At the r²SCAN level, SrSnGeO5 (space group C2/c) shows a ρ of 5.50 g cm⁻³, a formation energy with respect to competing phases of -21 meV atom⁻¹ and a cohesion energy of 5.19 eV atom⁻¹.
At the r²SCAN+rVV10 level, Cd2SeS (space group I-42d) shows a ρ of 5.23 g cm⁻³, a formation energy with respect to competing phases of 4 meV atom⁻¹ and a cohesion energy of 2.86 eV atom⁻¹.
At the r²SCAN level, CaMnSe2 (space group P-4m2) shows a ρ of 3.54 g cm⁻³, a formation energy with respect to competing phases of 189 meV atom⁻¹ and a cohesion energy of 4.03 eV atom⁻¹.
According to r²SCAN, Bi3 O1 Sr5 (space group I4/mcm) has a ρ of 5.92 g cm⁻³, a formation energy with respect to competing phases of 13 meV atom⁻¹ and a cohesion energy of 3.62 eV atom⁻¹.
At the r²SCAN+U level, Ni1 O6 Te1 Ti1 (space group P312) shows a ρ of 5.56 g cm⁻³ and a formation energy with respect to competing phases of 58 meV atom⁻¹.
At the r²SCAN level, Ge3 La5 (space group P63/mcm) shows a ρ of 6.17 g cm⁻³, a formation energy with respect to competing phases of 45 meV atom⁻¹, a cohesion energy of 4.72 eV atom⁻¹ and a density of states at the Fermi level of 0.68 per eV per atom.
According to r²SCAN, As1 Nd1 O1 Zn1 (space group P4/nmm) has a ρ of 6.78 g cm⁻³ and a formation energy with respect to competing phases of -92 meV atom⁻¹.
At the r²SCAN level, Al2 Os1 (space group I4/mmm) shows a ρ of 9.79 g cm⁻³, a formation energy with respect to competing phases of -87 meV atom⁻¹ and a cohesion energy of 5.73 eV atom⁻¹.
According to optB86b-vdW, Ba2 Cu1 Pt1 (space group R3m) has a ρ of 6.28 g cm⁻³, a formation energy with respect to competing phases of 35 meV atom⁻¹ and a density of states at the Fermi level of 1.06 per eV per atom.
In experiments on HoOF (phase not stated), the density is 8.4 g/cm³. At the r²SCAN level, rhombohedral HoOF shows a ρ of 8.66 g cm⁻³ and a formation energy with respect to competing phases of -29 meV atom⁻¹.
At the r²SCAN level, Ba1 Ge1 O5 Pb1 (space group C2/c) shows a ρ of 6.72 g cm⁻³, a formation energy with respect to competing phases of 4 meV atom⁻¹ and a cohesion energy of 4.79 eV atom⁻¹.
At the optB86b-vdW level, In1 Sb4 Te7 (space group P-3m1) shows a ρ of 6.45 g cm⁻³, a formation energy with respect to competing phases of 5 meV atom⁻¹ and a density of states at the Fermi level of 0.37 per eV per atom.
According to r²SCAN, Ho2 Sb4 Zn1 (space group P-4m2) has a ρ of 8.04 g cm⁻³, a formation energy with respect to competing phases of 59 meV atom⁻¹ and a density of states at the Fermi level of 0.31 per eV per atom.
At the r²SCAN level, F1 Nd1 Se1 (space group P4/nmm) shows a ρ of 6.87 g cm⁻³ and a formation energy with respect to competing phases of -10 meV atom⁻¹.
At the r²SCAN level, Bi1 O6 V1 Zn2 (space group P-1) shows a ρ of 6.22 g cm⁻³, a formation energy with respect to competing phases of 3 meV atom⁻¹ and a cohesion energy of 4.62 eV atom⁻¹.
At the r²SCAN level, Cl6 Fe2 Tl1 (space group C2/c) shows a ρ of 3.13 g cm⁻³, a formation energy with respect to competing phases of 46 meV atom⁻¹ and a cohesion energy of 3.25 eV atom⁻¹.
At the r²SCAN level, Cd23 Th6 (space group Fm-3m) shows a ρ of 9.59 g cm⁻³, a formation energy with respect to competing phases of 18 meV atom⁻¹, a cohesion energy of 2.24 eV atom⁻¹ and a density of states at the Fermi level of 0.41 per eV per atom.
According to r²SCAN, Cu8 Ge1 (space group I4/mmm) has a ρ of 9.06 g cm⁻³, a formation energy with respect to competing phases of 10 meV atom⁻¹, a cohesion energy of 3.88 eV atom⁻¹ and a density of states at the Fermi level of 0.28 per eV per atom.
At the r²SCAN level, Mn1 Ni2 (space group I41/amd) shows a ρ of 8.29 g cm⁻³, a formation energy with respect to competing phases of 40 meV atom⁻¹, a cohesion energy of 4.37 eV atom⁻¹ and a density of states at the Fermi level of 0.51 per eV per atom.
At the r²SCAN+rVV10 level, PrBi3Se6 (space group P21/m) shows a ρ of 7.11 g cm⁻³ and a formation energy with respect to competing phases of 5 meV atom⁻¹.
According to r²SCAN, Ca2 Ga2 O5 (space group Ima2) has a ρ of 4.58 g cm⁻³, a formation energy with respect to competing phases of 9 meV atom⁻¹ and a cohesion energy of 5.30 eV atom⁻¹.
According to r²SCAN+U, Gd1 Ni1 O2 (space group C2/m) has a ρ of 6.41 g cm⁻³ and a formation energy with respect to competing phases of 297 meV atom⁻¹.
According to r²SCAN, Ga2 In3 Sr3 (space group Cmcm) has a ρ of 5.38 g cm⁻³, a formation energy with respect to competing phases of 28 meV atom⁻¹, a cohesion energy of 2.85 eV atom⁻¹ and a density of states at the Fermi level of 0.25 per eV per atom.
At the r²SCAN level, Pb1 Sc2 Te4 (space group C2/m) shows a ρ of 5.75 g cm⁻³ and a cohesion energy of 4.00 eV atom⁻¹.